Computed values

According to a fit to the RPA's screening (on r²SCAN's bands), BaCsSb (space group No. 62) has an inverse screening length of 1.08 Å⁻¹. According to a fit to the RPA's screening (on r²SCAN's bands), cubic AsBr₃Mg₃ has an inverse screening length of 1.19 Å⁻¹. At the a fit to the RPA's screening (on r²SCAN's bands) level, CaLi₂O₂ (space group No. 164) shows an inverse screening length of 1.42 Å⁻¹. At the a fit to the RPA's screening (on r²SCAN's bands) level, CdO₂Sr (space group No. 166) shows an inverse screening length of 1.42 Å⁻¹. At the a fit to the RPA's screening (on r²SCAN's bands) level, S₄SnSr₂ (space group No. 40) shows an inverse screening length of 1.24 Å⁻¹. According to a fit to the RPA's screening (on r²SCAN's bands), F₆Pb₂Sn (space group No. 39) has an inverse screening length of 1.28 Å⁻¹. At the a fit to the RPA's screening (on r²SCAN's bands) level, GaHRbSb (space group No. 156) shows an inverse screening length of 1.09 Å⁻¹. According to a fit to the RPA's screening (on r²SCAN's bands), BaI4 (space group Cm) has an inverse screening length of 1.11 Å⁻¹. According to a fit to the RPA's screening (on r²SCAN's bands), Ba₃S₄Sn (space group No. 160) has an inverse screening length of 1.20 Å⁻¹. According to a fit to the RPA's screening (on r²SCAN's bands), I₄In₃Tl (space group No. 6) has an inverse screening length of 1.13 Å⁻¹. According to a fit to the RPA's screening (on r²SCAN's bands), AsNa₂SbSe₄ (space group No. 5) has an inverse screening length of 1.14 Å⁻¹. At the a fit to the RPA's screening (on r²SCAN's bands) level, indium antimonate (space group No. 109) shows an inverse screening length of 1.43 Å⁻¹. At the a fit to the RPA's screening (on r²SCAN's bands) level, CaF₈Pb₃ (space group No. 221) shows an inverse screening length of 1.31 Å⁻¹. According to a fit to the RPA's screening (on r²SCAN's bands), BeF₄Sn (space group No. 5) has an inverse screening length of 1.30 Å⁻¹. According to a fit to the RPA's screening (on r²SCAN's bands), CaGa₂I₄ (space group No. 65) has an inverse screening length of 1.10 Å⁻¹. At the a fit to the RPA's screening (on r²SCAN's bands) level, LiS₂Sm (space group No. 166) shows an inverse screening length of 1.24 Å⁻¹. At the a fit to the RPA's screening (on r²SCAN's bands) level, Ag₂Cl₅K₃ (space group No. 44) shows an inverse screening length of 1.30 Å⁻¹. According to a fit to the RPA's screening (on r²SCAN's bands), MgIn2Se4 (space group R-3m) has an inverse screening length of 1.17 Å⁻¹. At the a fit to the RPA's screening (on r²SCAN's bands) level, GaGeO₅Y (space group No. 55) shows an inverse screening length of 1.46 Å⁻¹. At the a fit to the RPA's screening (on r²SCAN's bands) level, AlAs₂K₂Na (space group No. 72) shows an inverse screening length of 1.11 Å⁻¹. According to a fit to the RPA's screening (on r²SCAN's bands), TlBi3O4I2 (space group Amm2) has an inverse screening length of 1.23 Å⁻¹. At the a fit to the RPA's screening (on r²SCAN's bands) level, Br₂Cd₂Cl₃Li (space group No. 156) shows an inverse screening length of 1.24 Å⁻¹. At the a fit to the RPA's screening (on r²SCAN's bands) level, CsSCN (space group Pnma) shows an inverse screening length of 1.25 Å⁻¹. According to a fit to the RPA's screening (on r²SCAN's bands), zinc carbodiimide (space group No. 119) has an inverse screening length of 1.33 Å⁻¹.